crystal; space group; functional; result
BaCaSi; Pnma, no. 62; r2SCAN; "root-mean-square displacement of Ba along one axis at 298 K 0.127 Å; root-mean-square displacement of Ca along one axis at 298 K 0.114 Å; root-mean-square displacement of Si along one axis at 298 K 0.110 Å"
Ba2SnSe2S2; P21/m; r2SCAN+rVV10; "root-mean-square displacement of Ba along one axis at 298 K 0.122 Å; root-mean-square displacement of Sn along one axis at 298 K 0.108 Å; root-mean-square displacement of Se along one axis at 298 K 0.148 Å; root-mean-square displacement of S along one axis at 298 K 0.119 Å"
Ge₃W₅; I4/mcm, no. 140; r2SCAN; "root-mean-square displacement of W along one axis at 298 K 0.063 Å; root-mean-square displacement of Ge along one axis at 298 K 0.067 Å"
As₄Ba₃Si₂; C2/c, no. 15; r2SCAN+rVV10; "root-mean-square displacement of Ba along one axis at 298 K 0.115 Å; root-mean-square displacement of Si along one axis at 298 K 0.095 Å; root-mean-square displacement of As along one axis at 298 K 0.102 Å"
K₄Mo₂O₆S₂·3H₂O; C2/c, no. 15; r2SCAN; "root-mean-square displacement of K along one axis at 298 K 0.168 Å; root-mean-square displacement of Mo along one axis at 298 K 0.136 Å; root-mean-square displacement of O along one axis at 298 K 0.178 Å; root-mean-square displacement of H along one axis at 298 K 0.217 Å; root-mean-square displacement of S along one axis at 298 K 0.168 Å"
L21 Co₂SiTi; -; r2SCAN; "root-mean-square displacement of Co along one axis at 298 K 0.062 Å; root-mean-square displacement of Ti along one axis at 298 K 0.056 Å; root-mean-square displacement of Si along one axis at 298 K 0.062 Å"
Ga₂O₈V₃; C2/c, no. 15; r2SCAN+U; "root-mean-square displacement of Ga along one axis at 298 K 0.065 Å; root-mean-square displacement of V along one axis at 298 K 0.065 Å; root-mean-square displacement of O along one axis at 298 K 0.073 Å"
BaCa₃F₈; Pm3̄m, no. 221; r2SCAN; "root-mean-square displacement of Ba along one axis at 298 K 0.081 Å; root-mean-square displacement of Ca along one axis at 298 K 0.087 Å; root-mean-square displacement of F along one axis at 298 K 0.108 Å"
Co₂O₄Sr; P2₁/m, no. 11; r2SCAN+U; "root-mean-square displacement of Sr along one axis at 298 K 0.066 Å; root-mean-square displacement of Co along one axis at 298 K 0.050 Å; root-mean-square displacement of O along one axis at 298 K 0.065 Å"
AgAsO₆Te; P3̄1c, no. 163; r2SCAN; "root-mean-square displacement of Ag along one axis at 298 K 0.124 Å; root-mean-square displacement of As along one axis at 298 K 0.078 Å; root-mean-square displacement of Te along one axis at 298 K 0.077 Å; root-mean-square displacement of O along one axis at 298 K 0.093 Å"
Rh₂Si₂Th; I4/mmm, no. 139; r2SCAN; "root-mean-square displacement of Th along one axis at 298 K 0.064 Å; root-mean-square displacement of Rh along one axis at 298 K 0.061 Å; root-mean-square displacement of Si along one axis at 298 K 0.066 Å"
orthorhombic O₃SmTi; -; r2SCAN+U; "root-mean-square displacement of Sm along one axis at 298 K 0.069 Å; root-mean-square displacement of Ti along one axis at 298 K 0.060 Å; root-mean-square displacement of O along one axis at 298 K 0.079 Å"
Rb2NaVOF5; I4mm; r2SCAN+U; "root-mean-square displacement of Rb along one axis at 298 K 0.115 Å; root-mean-square displacement of Na along one axis at 298 K 0.105 Å; root-mean-square displacement of V along one axis at 298 K 0.083 Å; root-mean-square displacement of O along one axis at 298 K 0.113 Å; root-mean-square displacement of F along one axis at 298 K 0.121 Å"
LaGaTeO6; P-31c; r2SCAN; "root-mean-square displacement of La along one axis at 298 K 0.080 Å; root-mean-square displacement of Ga along one axis at 298 K 0.071 Å; root-mean-square displacement of Te along one axis at 298 K 0.061 Å; root-mean-square displacement of O along one axis at 298 K 0.086 Å"
Na₂O₃Ti; C2/c, no. 15; r2SCAN; "root-mean-square displacement of Na along one axis at 298 K 0.106 Å; root-mean-square displacement of Ti along one axis at 298 K 0.077 Å; root-mean-square displacement of O along one axis at 298 K 0.093 Å"
Al₅Co₆Fe; Cmmm, no. 65; r2SCAN; "root-mean-square displacement of Fe along one axis at 298 K 0.058 Å; root-mean-square displacement of Co along one axis at 298 K 0.060 Å; root-mean-square displacement of Al along one axis at 298 K 0.063 Å"
fluoborite (BF₃Mg₃O₃); -; r2SCAN; "root-mean-square displacement of Mg along one axis at 298 K 0.072 Å; root-mean-square displacement of B along one axis at 298 K 0.065 Å; root-mean-square displacement of O along one axis at 298 K 0.073 Å; root-mean-square displacement of F along one axis at 298 K 0.085 Å"
BaMg2Sb2; I4/mmm; r2SCAN+rVV10; "root-mean-square displacement of Ba along one axis at 298 K 0.140 Å; root-mean-square displacement of Mg along one axis at 298 K 0.116 Å; root-mean-square displacement of Sb along one axis at 298 K 0.110 Å"
B₃Li₅Na₄O₉; C2/c, no. 15; r2SCAN; "root-mean-square displacement of Na along one axis at 298 K 0.125 Å; root-mean-square displacement of Li along one axis at 298 K 0.111 Å; root-mean-square displacement of B along one axis at 298 K 0.085 Å; root-mean-square displacement of O along one axis at 298 K 0.105 Å"
2H beta-copper thiocyanate; -; r2SCAN; "root-mean-square displacement of Cu along one axis at 298 K 0.144 Å; root-mean-square displacement of C along one axis at 298 K 0.131 Å; root-mean-square displacement of N along one axis at 298 K 0.156 Å; root-mean-square displacement of S along one axis at 298 K 0.120 Å"
lithium orthotitanate; Cmcm, no. 63; r2SCAN; "root-mean-square displacement of Li along one axis at 298 K 0.104 Å; root-mean-square displacement of Ti along one axis at 298 K 0.068 Å; root-mean-square displacement of O along one axis at 298 K 0.086 Å"
L12 Mn3Ir; Pm-3m; r2SCAN; "root-mean-square displacement of Mn along one axis at 298 K 0.068 Å; root-mean-square displacement of Ir along one axis at 298 K 0.062 Å"
hafnium(IV) selenide; R3̄m, no. 166; r2SCAN+rVV10; "root-mean-square displacement of Hf along one axis at 298 K 0.103 Å; root-mean-square displacement of Se along one axis at 298 K 0.098 Å"
N₃WY; C2/c, no. 15; r2SCAN; "root-mean-square displacement of Y along one axis at 298 K 0.077 Å; root-mean-square displacement of W along one axis at 298 K 0.065 Å; root-mean-square displacement of N along one axis at 298 K 0.089 Å"
Mg4P6N12S; I-43m; r2SCAN; "root-mean-square displacement of Mg along one axis at 298 K 0.076 Å; root-mean-square displacement of P along one axis at 298 K 0.054 Å; root-mean-square displacement of N along one axis at 298 K 0.069 Å; root-mean-square displacement of S along one axis at 298 K 0.081 Å"
lithium gadolinium tetraphosphate; C2/c, no. 15; r2SCAN; "root-mean-square displacement of Li along one axis at 298 K 0.114 Å; root-mean-square displacement of Gd along one axis at 298 K 0.075 Å; root-mean-square displacement of P along one axis at 298 K 0.076 Å; root-mean-square displacement of O along one axis at 298 K 0.101 Å"
FeO₄RhZn; Imma, no. 74; r2SCAN+U; "root-mean-square displacement of Zn along one axis at 298 K 0.075 Å; root-mean-square displacement of Fe along one axis at 298 K 0.071 Å; root-mean-square displacement of Rh along one axis at 298 K 0.055 Å; root-mean-square displacement of O along one axis at 298 K 0.071 Å"
CoF₆NiZn; P3̄1c, no. 163; r2SCAN+U; "root-mean-square displacement of Zn along one axis at 298 K 0.084 Å; root-mean-square displacement of Ni along one axis at 298 K 0.073 Å; root-mean-square displacement of Co along one axis at 298 K 0.082 Å; root-mean-square displacement of F along one axis at 298 K 0.095 Å"
CrGa₂MoO₆; C2/c, no. 15; r2SCAN+U; "root-mean-square displacement of Ga along one axis at 298 K 0.065 Å; root-mean-square displacement of Cr along one axis at 298 K 0.059 Å; root-mean-square displacement of Mo along one axis at 298 K 0.058 Å; root-mean-square displacement of O along one axis at 298 K 0.075 Å"
CaZn₂; Imma, no. 74; r2SCAN; "root-mean-square displacement of Ca along one axis at 298 K 0.108 Å; root-mean-square displacement of Zn along one axis at 298 K 0.111 Å"
BiLi₄Se₈Y₃; R3̄m, no. 166; r2SCAN; "root-mean-square displacement of Li along one axis at 298 K 0.211 Å; root-mean-square displacement of Y along one axis at 298 K 0.098 Å; root-mean-square displacement of Bi along one axis at 298 K 0.103 Å; root-mean-square displacement of Se along one axis at 298 K 0.099 Å"
BaCa₃Se₄; P6₃/mmc, no. 194; r2SCAN+rVV10; "root-mean-square displacement of Ba along one axis at 298 K 0.095 Å; root-mean-square displacement of Ca along one axis at 298 K 0.097 Å; root-mean-square displacement of Se along one axis at 298 K 0.093 Å"